First-principles data

When CaPd5 (P6/mmm, #191) is calculated with PET-OMAD-S (machine-learned potential), the elastic constant C44 is 58.68 GPa, the Poisson's ratio (Hill average) is 0.307, the longitudinal speed of sound in a polycrystal is 4.871 km/s, the transverse speed of sound in a polycrystal is 2.572 km/s and the elastic Debye temperature is 329.8 K.
We ran vdW-DF2 on ThOHCl (R-3m) and found that its hole mass (harmonic mean over directions) is 0.994 m_e, its shear modulus (Hill average) is 26.02 GPa, its Young's modulus (Hill average) is 65.31 GPa, its elastic constant C11 is 155.0 GPa and its elastic constant C12 is 42.06 GPa.
We ran PET-MAD-S 1.6 (machine-learned potential) on SrCd4 (I4/mmm, #139) (remark: doubtful: it relaxed to a cell whose proportions differ from the given one's by over 8%) and found that its bulk modulus is 41 GPa.
We ran HSE12s on Zr2MoAu (Fm-3m) and found that its computed band gap is 0.00 eV.
We ran GLLB-SC on Y2C3N6 (C2/m, #12) and found that its mean electron mass is 0.94 m_e.
When Ag2ZrP2 (P-3m1, #164) is calculated with hybrid DFT (HSE06) (remark: without LO-TO splitting), the top optical phonon is 294 cm-1.
When Ta3W2Co (P4/mmm, #123) is calculated with hybrid DFT (HSE06), the density of states within about 0.2 eV of the Fermi level is 0.554 states/eV per atom.
When HfTaNbIr (F-43m, #216) is calculated with OFR2, the density of states within about 0.2 eV of the Fermi level is 0.831 states/eV per atom and the mean Fermi velocity is 3.439 10⁵ m/s.
When Cs2AcLaSe2S2 (P2/m, #10) is calculated with DFT (r2SCAN), the hole mass (harmonic mean over directions) is 0.706 m_e, the highest zone-centre vibration of the computed cell is 218.1 cm⁻¹ and the energy of mixing from Cs2AcLaS4 and Cs2AcLaSe4 in the P2/m structure is 12.79 meV/atom.
We ran BLYP on Ti6SnSb2 (P-62m, #189) (remark: doubtful: it includes the strain energy of another functional's geometry) and found that its energy of formation is -0.22 eV/atom.
We ran hybrid DFT (HSE06) on Pb4Se2STe (Cm) and found that its mean distance from S to its 6 nearest neighbours is 3.024 Å and its mean distance from Se to its 6 nearest neighbours is 3.100 Å.
When K2MgZn2Se4 (C2/m, #12) is calculated with DFT (r2SCAN), the volume is 25.2 Å³/atom.
When Hf3Rh (Fm-3m, #225) (at the lattice parameters of Nb3Rh) is calculated with PET-OMat-S (machine-learned potential) (remark: without LO-TO splitting), the top optical phonon is 161 cm-1.
When PtPd3 (I4/mmm, #139) is calculated with DFT (r2SCAN), the resistivity from phonons at 300 K (in the basal plane) is 12.67 μΩ cm, the resistivity from phonons at 300 K (along c) is 14.91 μΩ cm, the electron-phonon coupling constant λ is 0.473 and the electrons' mean free path at 300 K is 5.465 nm.
When TiSnO4 (I-4m2, #119) is calculated with r2SCAN+D3(BJ)-ATM, the energy of mixing from TiO2 and SnO2 in the I41/amd structure is 40.20 meV/atom.
We ran optB88-vdW on RuRhInSn (F-43m, #216) and found that its lowest optical phonon at the zone centre (negative if imaginary) is 127.9 cm⁻¹.